Calculated properties

Task: estimate the r²SCAN result for rhombohedral Li2Cu5S5 in R-3m.
Answer: minimum plasma frequency over polarization directions 0.78 eV, second-highest principal plasma energy divided by the highest 1, flat-surface solar absorptance 62 %, visible light transmittance of a film 10 nm thick 76 %, −ε′/ε″ (633 nm) 0.00 and R(633 nm) 12 %

Task: estimate the r²SCAN result for CaLu4Hf3N8 in R-3m.
Answer: minimum plasma frequency over polarization directions 4.98 eV, second-highest principal plasma energy divided by the highest 1, flat-surface solar absorptance 49 %, visible light transmittance of a film 10 nm thick 92 %, −ε′/ε″ (633 nm) 0.00 and R(633 nm) 3 %

Task: estimate the r²SCAN result for tetragonal Sr8MnGe in P4/nmm (wavelength: 555, thickness: 10).
Answer: minimum plasma frequency over polarization directions 0.24 eV, second-highest principal plasma energy divided by the highest 1, optical transmission window width above the lowest-energy plasmon 0.00 eV, R(555 nm) 49 %, −ε′/ε″ (555 nm) 0.48 and CIELAB L* 76

Task: estimate the r²SCAN result for trigonal BaSr2Hf6N9 in P-3m1.
Answer: minimum plasma frequency over polarization directions 3.54 eV, second-highest principal plasma energy divided by the highest 1, flat-surface solar absorptance 50 %, visible light transmittance of a film 10 nm thick 88 %, −ε′/ε″ (633 nm) 0.00 and R(633 nm) 15 %

Q: What does r²SCAN give for cubic MgSn2S4 in Fd-3m?
A: The minimum plasma frequency over polarization directions is 3.24 eV, the second-highest principal plasma energy divided by the highest is 1, the flat-surface solar absorptance is 67 %, the visible light transmittance of a film 10 nm thick is 77 %, the −ε′/ε″ (633 nm) is 0.00 and the R(633 nm) is 20 %.

Q: What does r2SCAN+rVV10 give for monoclinic Sr3NdO4 in P2/c?
A: The minimum plasma frequency over polarization directions is 3.29 eV, the second-highest principal plasma energy divided by the highest is 0.96, the flat-surface solar absorptance is 50 %, the visible light transmittance of a film 10 nm thick is 95 %, the −ε′/ε″ (633 nm) is 0.72 and the R(633 nm) is 39 %.

Q: What does r2SCAN+D4 give for Y2Hg9Ge4F24 in P-1 (wavelength: 633, thickness: 10)?
A: The minimum plasma frequency over polarization directions is 0.00 eV, the second-highest principal plasma energy divided by the highest is 0.99, the optical transmission window width above the lowest-energy plasmon is 3.66 eV, the R(633 nm) is 46 %, the −ε′/ε″ (633 nm) is 1.47 and the CIELAB L* is 72.

Task: estimate the GGA-PBEsol result for tetragonal V2CoNi in P4/mmm (wavelength: 1000, thickness: 10).
Answer: minimum plasma frequency over polarization directions 5.96 eV, second-highest principal plasma energy divided by the highest 0.98, R(1000 nm) 69 %, −ε′/ε″ (1000 nm) 0.06, CIELAB L* 84 and CIE a* -1